Within r2SCAN-D4//ωB97X-D3(BJ), the gas-phase dissociative electron attachment e⁻ + GeMe(OMe) → GeMe⁻ + OCH3 (remark: not checked against measurements) is found to have an E_th (thermochemical, 0 K) of 2.74 eV.

wurtzite AlN with La on 8.33% of the cation sites ((0001) film at +3% biaxial strain, one quasi-random Al44La4N48 cell) was studied in r2SCAN (remark: not checked against measurements), where its ε_11^S (static, ⊥ c) equals 10.17 and its low-frequency dielectric constant for E ∥ c, clamped cell equals 12.10.

Within rev-vdW-DF2, Al adatom on free-standing monolayer h-BN (remark: not checked against measurements) is found to have a formation energy of the neutral defect relative to bulk fcc Al of 3.03 eV.

The reaction HfCl4 → HfCl3* + Cl* at a full inhibitor layer of methanesulfonic acid (bound by MeSO3H → CH3SO3* + ½ H2; 5.7 per nm²) on bare ruthenium(0001) (1.57 nm² of surface per supercell) was studied in rev-vdW-DF2//r2SCAN+rVV10 (remark: not checked against measurements; includes a rearrangement of the surface; the inhibitors move aside, over an unknown barrier; the top may be a constrained point on the way into the layer), where its apparent barrier (transition state vs. separated reactants) equals 0.13 eV and its TS energy on the inhibited surface relative to that on the uninhibited surface, each at its best site equals 2.46 eV.

Within DD-r2SCAN, a Mo interstitial (Moᵢ) in m-hafnia (total spin moment of 0 μB in the 0 charge state and 1 μB in the -1 charge state, with a metastable structure in the 0 charge state) is found to have a ΔQ in the one-dimensional configuration coordinate diagram (0/-1) of 5.79 amu^½ Å and a largest shift in atomic position between the relaxed 0 and -1 charge states of 0.44 Å.

the gas-phase ion-pair formation e⁻ + SnMe3F → SnMe3⁺ + F⁻ + e⁻ was studied in ωB97M-V//ωB97X-D3(BJ) (remark: not checked against measurements), where its E_th (thermochemical, 0 K) equals 8.30 eV.

Within LDA, w-Al₀.₆₇Sc₀.₃₃N:La with La at 2.08% of cation sites (fully relaxed, one Al₃₁Sc₁₆LaN₄₈ SQS, uniform switching through the layered hexagonal (P6_3/mmc) structure) (remark: not checked against measurements) is found to have a polarization switching barrier of 71.9 meV per formula unit, an energy difference between the reversed and initial states at fixed dopant positions of 12.4 meV per formula unit and a half of the polarisation reversal 2P_s along the c-axis of 107.9 μC/cm².

An O atom (neighbours Zn at 1.86 Å (which has 3 O), Ga at 1.87 Å (4 O), Ga at 1.91 Å (4 O); 2.46 Å from the defect) at an O vacancy (charge 0; the missing O was bonded to 2 Ga and 2 Zn; nearest metals Ga at 1.4 Å, Zn at 1.6 Å, Zn at 2.3 Å, Ga at 2.4 Å and Zn at 3.5 Å) in amorphous-phase InGaZnO₄ was studied in r2SCAN (remark: such values missed their lab check; a learned potential made the glass), where its electric quadrupole coupling constant C_Q of the O-17 nucleus equals 5.01 MHz and its EFG asymmetry parameter η equals 0.10.